Simulation summary

compound & space group & system & method & remark & result \\
\hline
PdSeS & P3m1, #156 & - & r²SCAN+D3(BJ) & - & density of states N(E) averaged over approximately E$_{F}$ ± 0.2 eV 0.337 states/eV per atom; average Fermi velocity 4.745 10⁵ m/s \\
MgGa$_{5}$(0 1 0) & C2/m, #12 & 8.0 Å film & DFT-PBEsol & - & density of states N(E) averaged over approximately E$_{F}$ ± 0.2 eV 0.392 states/eV per atom \\
Pt$_{2}$Al$_{3}$ & P-3m1, #164 & - & r²SCAN+rVV10 & - & density of states N(E) averaged over approximately E$_{F}$ ± 0.2 eV 0.165 states/eV per atom \\
BaCo$_{2}$Si$_{2}$ & - & (101) thin film, about 11 Å thick (on the ordered crystal's own axes), with Pb for the outermost Si & DFT-r2SCAN & - & density of states N(E) averaged over approximately E$_{F}$ ± 0.2 eV 0.670 states/eV per atom \\
Ba$_{3}$Cu$_{2}$Si$_{4}$ & C2/m, #12 & - & DFT-r2SCAN & - & density of states N(E) averaged over approximately E$_{F}$ ± 0.2 eV 0.569 states/eV per atom \\
CaZn(11-20) & R-3m, #166 & 10.9 Å film & DFT-PBEsol & - & density of states N(E) averaged over approximately E$_{F}$ ± 0.2 eV 0.955 states/eV per atom \\
Ag$_{4}$Al$_{3}$(11-20) & R-3m, #166 & 4.3 Å film & SCAN+rVV10 & - & density of states N(E) averaged over approximately E$_{F}$ ± 0.2 eV 0.395 states/eV per atom \\
Y3Cu2 & Cmmm & - & MS0 & - & density of states N(E) averaged over approximately E$_{F}$ ± 0.2 eV 0.893 states/eV per atom \\
BaPd$_{2}$Ga(11-20) & R-3m, #166 & 6.6 Å film & DFT-PBEsol & - & density of states N(E) averaged over approximately E$_{F}$ ± 0.2 eV 0.468 states/eV per atom \\
AlB2-type chromium diboride(10-11) & - & 9.6 Å film & TM & - & density of states N(E) averaged over approximately E$_{F}$ ± 0.2 eV 0.460 states/eV per atom; maximum local spin moment 0.000 μ_B \\
ZrPtPd$_{2}$(0 0 1) & Cmcm, #63 & 6.9 Å film & DFT-HSE06 & - & density of states N(E) averaged over approximately E$_{F}$ ± 0.2 eV 0.237 states/eV per atom \\
IrNiO$_{4}$ & - & (001) thin film, about 10 Å thick (on the ordered crystal's own axes), with S for the outermost O & DFT-r2SCAN & doubtful: the cells may be in different spin or electronic states, so their differences needn't come from the stated change & density of states N(E) averaged over approximately E$_{F}$ ± 0.2 eV 0.561 states/eV per atom \\
IrRh2Zn & I4/mmm & (100) surface, 3.8 Å film & DFT-r2SCAN & - & density of states N(E) averaged over approximately E$_{F}$ ± 0.2 eV 1.105 states/eV per atom \\
Ti$_{5}$Ir$_{6}$Zn(0 0 1) & Immm, #71 & 18.5 Å film & r²SCAN+D3(BJ)-ATM & - & density of states N(E) averaged over approximately E$_{F}$ ± 0.2 eV 0.722 states/eV per atom \\
Nb$_{2}$Rh(1 0 1) & I4/mcm, #140 & 4.0 Å film & DFT-HSE06 & - & density of states N(E) averaged over approximately E$_{F}$ ± 0.2 eV 0.793 states/eV per atom \\
La$_{2}$ScTe$_{2}$S$_{2}$(1 0 0) & I4/mmm, #139 & 11.9 Å film & DFT (LDA) & doubtful & density of states N(E) averaged over approximately E$_{F}$ ± 0.2 eV 0.472 states/eV per atom \\
La$_{3}$Cu(1 0 0) & Imm2, #44 & 7.2 Å film & r²SCAN+SOC & - & density of states N(E) averaged over approximately E$_{F}$ ± 0.2 eV 1.097 states/eV per atom \\
nickel selenide & P4$_{2}$/mnm, #136 & - & N12-SX & - & density of states N(E) averaged over approximately E$_{F}$ ± 0.2 eV 0.446 states/eV per atom \\
LaAuGaAl2 & - & (100) film, about 9 Å thick ({100} on the underlying tetragonal axes), with In for the outermost Al & DFT-PBEsol & - & density of states N(E) averaged over approximately E$_{F}$ ± 0.2 eV 0.575 states/eV per atom \\
MgAg$_{3}$ & - & (0001) thin film, about 7 Å thick, with Cd for the outermost Ag & HISS & - & density of states N(E) averaged over approximately E$_{F}$ ± 0.2 eV 0.369 states/eV per atom \\
Cr2Al3 & P4132 & (001) surface, 6.5 Å film & DFT-PBEsol & doubtful & density of states N(E) averaged over approximately E$_{F}$ ± 0.2 eV 0.764 states/eV per atom; DOS spin polarization near E$_{F}$ 1.86 %; maximum local spin moment 1.812 μ_B \\
FeIrGa & P-62m, #189 & - & DFT-HSE06 & - & density of states N(E) averaged over approximately E$_{F}$ ± 0.2 eV 0.273 states/eV per atom; DOS spin polarization near E$_{F}$ -14.98 %; maximum local spin moment 3.465 μ_B \\
Pt$_{4}$S$_{5}$Te$_{3}$ & Pm, #6 & nanosheet, 2 layers & r²SCAN+D3(BJ)-ATM+SOC & - & density of states N(E) averaged over approximately E$_{F}$ ± 0.2 eV 0.123 states/eV per atom \\
molybdenum diarsenide(0 1 0) & C2/m, #12 & 6.6 Å film & GAM & - & density of states N(E) averaged over approximately E$_{F}$ ± 0.2 eV 0.712 states/eV per atom \\
Ru$_{3}$Ir(11-20) & P-6m2, #187 & 4.0 Å film & DFT-PBEsol & doubtful & density of states N(E) averaged over approximately E$_{F}$ ± 0.2 eV 1.589 states/eV per atom \\
ZnAl$_{3}$(1 1 0) & P4/mmm, #123 & 8.0 Å film & rMS-RPBEl & - & density of states N(E) averaged over approximately E$_{F}$ ± 0.2 eV 0.428 states/eV per atom \\
Bi$_{2}$AsTe & R-3m, #166 & - & HISS & doubtful & density of states N(E) averaged over approximately E$_{F}$ ± 0.2 eV 0.559 states/eV per atom; average Fermi velocity 10.13 10⁵ m/s \\
Pt$_{3}$Pd$_{2}$ & - & (110) thin film, about 8 Å thick ({100} on the underlying cubic axes) & DFT (LDA) & - & density of states N(E) averaged over approximately E$_{F}$ ± 0.2 eV 1.769 states/eV per atom \\
Au$_{3}$Ag$_{4}$ & - & (001) thin film, about 12 Å thick & DFT-PBEsol & doubtful & density of states N(E) averaged over approximately E$_{F}$ ± 0.2 eV 0.254 states/eV per atom \\
MgPt2Zn2Ga2 & R-3m & (11-20) surface, 8.6 Å film & r²SCAN+D3(BJ)-ATM & - & density of states N(E) averaged over approximately E$_{F}$ ± 0.2 eV 0.341 states/eV per atom \\
NbW$_{2}$ & P-3m1, #164 & - & rev-vdW-DF2 & - & density of states N(E) averaged over approximately E$_{F}$ ± 0.2 eV 0.453 states/eV per atom; average Fermi velocity 7.897 10⁵ m/s \\
MgYPd(0 0 1) & Pnma, #62 & 8.6 Å film & DFT-HSE06 & - & density of states N(E) averaged over approximately E$_{F}$ ± 0.2 eV 0.644 states/eV per atom \\